Computed values

According to r2SCAN+U shifted to the HSE06 gap, inverse spinel Co2NiO4 (Imma) has a RI at 589 nm (along a) of 2.50, a refractive index along the b axis at 589 nm of 2.58 and a refractive index for 589 nm light polarised parallel to the c-axis of 2.50.
At the HSE06 level, OsLaSr2O6 (P21/c) shows a calculated minimum direct band gap of 2.54 eV.
According to r2SCAN+rVV10 shifted to the HSE06 gap, VO2F (Pbcm) has an E_onset (direct absorption, α = 1/μm) of 4.53 eV, a calculated absorption onset relative to the band gap of 0.15 eV, an E_onset (direct absorption, α = 10/μm) of 4.85 eV, an optical absorption coefficient for vertical transitions at a wavelength of 589 nm of 0.00 per μm and an ideal solar conversion efficiency of a 0.5 micron thick PV cell without phonon-assisted absorption of 0.0 %.
According to r2SCAN+rVV10, YSrCsCl6 (P312) has a m*_DOS (electrons) of 8.2 m0, a NC (300 K) of 5.9e+20 cm⁻³, an energy separation between the two lowest conduction bands of 0.00 eV, a valence-band hole effective mass of 12 m0, a hole DOS effective mass of 11 m0 and an effective density of states in the valence band at room temperature of 9.1e+20 cm⁻³.
According to r²SCAN, Ti6Ca2O11N2 (Cm) has a m*_DOS (electrons) of 3.6 m0, a NC (300 K) of 1.7e+20 cm⁻³, an energy separation between the two lowest conduction bands of 0.17 eV, a valence-band hole effective mass of 15 m0, a hole DOS effective mass of 10 m0 and an effective density of states in the valence band at room temperature of 8.5e+20 cm⁻³.
At the r2SCAN + SOC level, CdB2H8 (P42nm) shows a spin-orbit-induced spin splitting in the valence band of 0.00 meV and a spin splitting ΔCB of 0.00 meV.
According to HSE06, VTl2F6 (Immm) has a calculated band gap of 3.03 eV.
At the r2SCAN+U level, FeSn2V3(PO4)6 (P1) shows a max. atomic-sphere spin moment ms of 3.96 Bohr magnetons.
According to r2SCAN+rVV10, RhAl2Br8 (C2/m) has a magnetization M of 0.00 μB per atom.
At the r2SCAN+rVV10 level, BiAu2SrSb (P21/m) shows a real relative permittivity (n² − k²) at 633 nm of 4.9 and an imaginary part of the dielectric function at 633 nm of 19.
At the r²SCAN level, orthorhombic Ni3Sb shows a bare plasma frequency ωpl of 4.99 eV, a root mean square (RMS) electron velocity on the Fermi surface of 4.12 ×10⁵ m/s, a product of resistivity and mean free path of 8.77 ×10⁻¹⁶ Ω m², a min. plasma freq. of 4.18 eV, a max. plasma freq. of 5.79 eV and a ρλ along the most favorable axis of 6.76 ×10⁻¹⁶ Ω m².
At the HSE06 level, SnFeZnO4 (Imma) shows a magnitude of the largest Fe magnetic moment within atomic spheres of 3.47 Bohr magnetons.